Task: estimate the DFT-HSE06 result for tetragonal diplatinum silicide (space group I4/mmm, #139) (remark: without LO-TO splitting).
Answer: highest zone-center phonon 334 cm-1

Task: estimate the r2SCAN0 result for monoclinic Zn2Mg2S3Se (space group Pm, #6) (-1.6% uniaxial deformation along [010]).
Answer: calculated smallest direct gap 4.361 eV

Q: What does DFT (LDA) give for monoclinic Si4Ge2SnC (space group Cm, #8) (remark: doubtful: it includes the strain energy of another functional's geometry)?
A: The energy of mixing from Si2GeSn and Si2GeC in the Cm structure is 143.4 meV/atom.

Q: What does rev-vdW-DF2 give for rhombohedral In4PAsSb2 (space group R3m, #160)?
A: The calculated band gap is 0.0 eV.

Task: estimate the DFT (LDA) result for monoclinic RhIn2Cu3O6 (space group C2/m, #12).
Answer: calculated band gap 0.9 eV

Task: estimate the DFT-r2SCAN result for orthorhombic Al2In2NP3 (space group Pmm2, #25) (-1.5% uniaxial deformation along [010]) (remark: without LO-TO splitting).
Answer: highest zone-center phonon 653 cm-1

Q: What does DFT-r2SCAN give for monoclinic Al2Ag2SSe3 (space group C2, #5)?
A: The shortest distance from S to its first shell of neighbours is 2.271 Å and the longest distance from S to its first shell of neighbours is 2.544 Å.

Task: estimate the DFT-PBEsol result for orthorhombic Ga3Pd (space group Cmcm, #63) (remark: doubtful: it relaxed to a cell whose proportions differ from the given one's by over 8%).
Answer: lowest optical phonon at the zone centre (negative if imaginary) 42.70 cm⁻¹

Task: estimate the N12 result for cubic ZnMg3O4 (space group Pm-3m, #221) (under biaxial strain of +1% in the (001) plane).
Answer: calculated band gap 2.8 eV

Task: estimate the DFT-PBEsol result for orthorhombic InMg3Ni2Rh2 (space group Fmmm, #69) (+3% (100) biaxial strain, out-of-plane dimension fixed).
Answer: lowest optical phonon at the zone centre (negative if imaginary) 62.17 cm⁻¹

Q: What does DFT-PBEsol give for orthorhombic Ge5C (space group Imm2, #44)?
A: The calculated band gap is 0.0 eV.

Q: What does HLE17 give for rhombohedral Sb2ScAlO6 (space group R3m, #160) (under +0.75% shear between [1-100] and [0001])?
A: The calculated smallest direct gap is 4.109 eV.

Task: estimate the DFT-HSE06 result for MgSc2O (space group R-3m).
Answer: elastic constant C13 33.52 GPa, elastic constant C33 162.0 GPa, elastic constant C44 35.46 GPa, Poisson's ratio (Hill average) 0.258, longitudinal speed of sound in a polycrystal 6.801 km/s and transverse speed of sound in a polycrystal 3.885 km/s

Q: What does PET-OMat-S (machine-learned potential) give for rhombohedral Sc2MgO4 (space group R3m, #160)?
A: The elastic constant C44 is 42.06 GPa, the Poisson's ratio (Hill average) is 0.331, the longitudinal speed of sound in a polycrystal is 7.864 km/s, the transverse speed of sound in a polycrystal is 3.955 km/s and the elastic Debye temperature is 574.2 K.

Q: What does PET-OMat-S+D3(BJ) (machine-learned potential) give for cubic FeNbP (space group F-43m, #216)?
A: The lowest optical phonon at the zone centre (negative if imaginary) is 302.9 cm⁻¹, the mean lattice thermal conductivity at 300 K is 35.07 W/(m K) and the mean lattice thermal conductivity at 300 K with a single isotope of each element is 35.47 W/(m K).

Q: What does DFT-r2SCAN give for monoclinic NbTaMg4N6 (space group Cm, #8) (under 7.5 GPa pressure)?
A: The lowest optical phonon at the zone centre (negative if imaginary) is 135.6 cm⁻¹, the mean electronic relative permittivity is 5.870 and the long-wavelength refractive index (mean over directions) is 2.423.

Q: What does DD-RSH-CAM give for polar orthorhombic hafnium(IV) oxide (space group Pca21, #29) (-1% uniaxial deformation along [010])?
A: The calculated band gap is 7.1 eV.
In experiments on unstrained HfO2 (monoclinic, P21/c), the band gap is 5.7 eV.

Task: estimate the PET-OMat-S (machine-learned potential) result for In3P2N (space group I-4m2).
Answer: volume 23 Å³/atom

Q: What does DFT-PBEsol give for orthorhombic SnPd (space group Cmcm, #63) (remark: without LO-TO splitting)?
A: The highest zone-center phonon is 181 cm-1.

Q: What does HSEsol give for tetragonal Zr2N (space group I41/amd, #141) (under biaxial strain of +1.5% in the (001) plane) (remark: without LO-TO splitting)?
A: The highest zone-center phonon is 563 cm-1.

Task: estimate the rev-vdW-DF2 result for rhombohedral ZnAg2Sr (space group R-3m, #166).
Answer: density of states within about 0.2 eV of the Fermi level 0.422 states/eV per atom and mean Fermi velocity 8.068 10⁵ m/s

Q: What does r2SCAN+rVV10 give for triclinic PbGeCl2I2 (space group P-1, #2) (fixed SnPbCl2I2 cell)?
A: The calculated band gap is 2.8 eV.

Task: estimate the AM05 result for rhombohedral Al3In2As3P2 (space group R3m, #160) (under biaxial strain of -1% in the (0001) plane).
Answer: calculated smallest direct gap 1.292 eV

Q: What does RPA@r2SCAN give for hexagonal TiBC (space group P63/mmc, #194)?
A: The formation energy is -0.5 eV/atom.